First-principles data

compound  case  theory  remark  result
excess Zr atom in non-crystalline Ni₅₀Zr₅₀  relaxation started from the biggest holes in the network, averaged over sites  DFT (r2SCAN)  a learned potential made the glass  atoms-in-molecules (AIM) charge on Zr in its relaxed site 0.89 e; QTAIM atomic volume of Zr at the equilibrium position 16.9 Å^3; local magnetic moment of Zr in the relaxed position 0 Bohr magnetons; first-neighbour distance of the Zr atom at its local energy minimum 2.50 Å
hydroxyl-covered monoclinic ZrO₂(-111) with a bridging OH density of 4.5 × 10¹⁴ cm⁻²  surface Zr atom (bonded to 6 O, and to C of the adsorbate; 1.2 Å below the adsorbate-free surface's top heavy atom) beside intact adsorbed MgCp2, surface coverage 0.75 nm⁻²  r2SCAN on r2SCAN+rVV10 geometries  partly dissociated, with a bond stretched by over 18%; a bond of the surface opens; less sure, as electrons probably drifted into a level that the hole pulls down  Bader charge on Zr in the core-hole state, including the charge of the hole 2.60 e